Calculated properties

r²SCAN on r²SCAN+rVV10 geometries run on amorphous InGaZnO4 with 6.9 OH per nm², C atom (in C2H5Zn; bonded to 3 H and C) of the adsorbed product of the step O-H* + ZnEt2 → O-ZnEt* + C2H6, coverage 0.86 per nm² (remark: one small patch, and a learned potential made the glass; the surface is metastable, as it has a lower form; the product may have lower forms) finished: ground-state Bader charge of C = -0.01 e, Bader charge on core-ionised C, counting the hole's positive charge = -1.08 e, adsorbate Bader electron gain in the core-hole state (overstates charge transfer) = 0.12
a collision-limit estimate on PBE0-D3(BJ) run on gas-phase reaction NiBr → Ni + Br (remark: not checked against measurements; a ground state's spin is unsure) finished: log10 of an upper bound on the high-pressure rate constant in s⁻¹ at 200 °C = -20.4, log10 of an upper bound on the high-pressure rate constant in s⁻¹ at 300 °C = -14.2, log10 of an upper bound on the high-pressure rate constant in s⁻¹ at 400 °C = -9.9
ωB97M-V//ωB97X-D3(BJ) run on I⁺ + Sc + 2e⁻ channel in the electron ionization of gas-phase ScI (remark: not checked against measurements; includes a large, rough spin-orbit shift; a ground state's spin is unsure) finished: thermochemical reaction threshold ΔE(0 K) = 13.21 eV
r²SCAN-D4//ωB97X-D3(BJ) run on ligand-exchange pathway from Rh(CH₂CHCH₂)(CO)₂ + Si₂H₆ to RhH(CO)₂ + CH₂CHCH₂SiH₂SiH₃ in the gas phase (remark: not checked against measurements) finished: enthalpy change from reactants to products at 298 K = 129.4 kJ mol⁻¹
r²SCAN on r²SCAN+rVV10 geometries run on bare, distorted (100) surface of cubic TaN, surface Ta atom (bonded to 5 N, and to C of the adsorbate; 0.6 Å below the adsorbate-free surface's top heavy atom) beside reacted hexafluorobutadiene (split into C4F2 (on N and Ta) and 4 × F (on Ta)), at a coverage of 0.65/nm² (remark: the thin slab distorts; the surface is metastable, as it has a lower form; other products may be lower) finished: ground-state Bader charge of Ta = 1.87 e, Bader charge on core-ionised Ta, counting the hole's positive charge = 1.36 e
PBEsol (partly with r²SCAN force constants) + T-matrix and Boltzmann transport run on MgO (Fm-3m), Pb on Mg's site, neutral (remark: the same calculation in r2SCAN missed its lab check) finished: κL at room temperature with 1 × 10¹⁷ defects/cm³ = 54.1 W/m·K, lattice thermal conductivity (LTC) with 1 × 10^18 defects/cm^3 at room temperature = 53.5 W/m·K, phonon thermal conductivity at room temperature and a defect density of 1 × 10¹⁹ cm⁻³ = 49.5 W/m·K, κph (T = 300 K, N_def = 1 × 10²⁰ cm⁻³) = 34.0 W/m·K, lattice thermal conductivity at room temperature for a defect concentration of 1 × 10²¹ cm⁻³ = 11.7 W/m·K
detailed balance with unit sticking on r²SCAN+rVV10//rev-vdW-DF2 run on SiO* on Ir(111) (remark: the same calculation in rev-vdW-DF2 missed its lab check on binding energies) finished: log10 of the thermal desorption rate constant k_des in s⁻¹ at 200 °C = -20.5, log10 of the thermal desorption rate constant k_des in s⁻¹ at 300 °C = -14.2, log10 of the thermal desorption rate constant k_des in s⁻¹ at 400 °C = -9.7
DFT-r2SCAN run on amorphous In-Ga-Zn-O (In:Ga:Zn = 1:4:1), O atom (bonded to 2 In and 2 Ga; 3.65 Å from the defect) at interstitial H (charge +1; as a hydroxyl; nearest metals In at 2.5 Å, In at 2.7 Å, Ga at 3.0 Å, In at 3.2 Å and In at 3.3 Å) (remark: such values missed their lab check; a learned potential made the glass) finished: ¹⁷O C_Q = -2.44 MHz, asymmetry ηQ of the quadrupole coupling tensor = 0.53
harmonic transition-state theory on RPBE//rev-vdW-DF2 run on reaction RhCl(PF3)2* + Si* → Rh(PF3)2* + SiCl* on Si-terminated MnP-type RhSi(011) (axes b < a < c) (remark: a lower minimum lies just before the saddle) finished: log10 of the site-normalized forward rate constant in s⁻¹ at unit coverages, 200 °C = 7.7, log10 of the site-normalized forward rate constant in s⁻¹ at unit coverages, 300 °C = 8.6, log10 of the site-normalized forward rate constant in s⁻¹ at unit coverages, 400 °C = 9.2
transition-state theory on HSE06-D3(BJ)//r²SCAN+rVV10 run on m-ZrO₂(1̄11) hydroxylated with 4.5 bridging OH nm⁻², tetrakis(tert-butoxo)hafnium adsorbed, 1.33 nm² supercell, gas pressure 10 Pa (remark: not checked against measurements; includes a rearrangement of the surface) finished: base-10 logarithm of the equilibrium fractional coverage of the intact adsorbate at 250 °C, without reactions = 0.0
HSE06 on r²SCAN+rVV10 geometries run on tetragonal (P42/nmc) HfO2 with Bi on 12.5% of the cation sites and compensating vacancies on 3.12% of the O sites, stress-free, one quasi-random Hf28Bi4O62 cell (remark: not checked against measurements; the tetragonal cell is distorted, and is tetragonal only on average) finished: computed band gap (counting any defect levels) = 4.50 eV
RPBE//rev-vdW-DF2 run on reaction Rh(acac)(CO)2(g) + 19/4 O2(g) → Rh(s) + 3 CO2(g) + 4 CO(g) + 7/2 H2O(g), acac: acetylacetonate (remark: this method missed its lab check, putting depositions too far uphill) finished: reaction energy from total electronic energies = -15.90 eV, reaction free energy at 200 °C with each gas at 1 bar = -19.31 eV, reaction free energy at 300 °C with each gas at 1 bar = -19.99 eV, reaction free energy at 400 °C with each gas at 1 bar = -20.65 eV
rev-vdW-DF2 run on breakdown of CHC already adsorbed on Si-terminated NbSi₂(101̄2) into CH* and adsorbed C (remark: this method missed its lab check) finished: forward activation barrier from the adsorbed reactant = 1.17 eV
binary-encounter-Bethe (BEB) theory on Hartree-Fock orbitals with an ωB97M-V threshold run on gaseous TaF5(thf), name: pentafluoro(tetrahydrofuran)tantalum (remark: not checked against measurements; Hartree-Fock's electronic state may differ from DFT's) finished: maximum total EI cross section = 17.6 Å², peak position of the electron-impact ionization cross section = 104 eV
r²SCAN+rVV10 run on free-standing HfO₂ slab (parent phase: tetragonal P42/nmc, orientation: (100), cation layers: 16), indices in the a, b, c = 3.6, 3.6, 5.2 Å setting, adsorbate-free (remark: not checked against measurements) finished: average Bader charge per cation in cation layer 7 from each surface, both sides averaged = 2.67 e, average Bader charge per cation in cation layer 8 from each surface, both sides averaged = 2.67 e
LC-ωPBE-D3(BJ)/SMD//B3LYP-D4 with no outer waters run on formation of [Ga(C₆H₄O₂)₂(H₂O)]⁻ from [Ga(C₆H₄O₂)(H₂O)₄]⁺ and C₆H₄O₂²⁻ in aqueous solution with release of 3 H₂O, ligand, in any protonation state: catecholate (remark: the same calculation in ωB97M-V/SMD missed its lab check; the method's mean absolute error on like measurements is 8.8 log units) finished: log10 of the stability constant at 25 °C = 36.6